First-principles data

MnFePt₂ (P4/mmm)
functional: PBEsol
ΔE_f: -0.3 eV/atom

Ga₅AlP₃As₃ (Cm), uniaxial strain ∥ [100]: +2%
functional: GFN1-xTB (tight binding)
atomic volume: 23 Å³ per atom

TaTiRu₂Co₂ (Imm2), under biaxial strain of -4.5% in the (010) plane
functional: r²SCAN
a-axis lattice constant: 4.554 Å
lattice constant b: 5.219 Å
unit cell dimension c: 6.606 Å
calculated density: 11.61 g/cm3
mean nearest-neighbor separation: 2.440 Å
smallest first-neighbour distance of ruthenium: 2.379 Å

Al3AsSb2 (P3m1)
functional: PBEsol+D3(BJ)
electron effective mass m*: 0.12 m0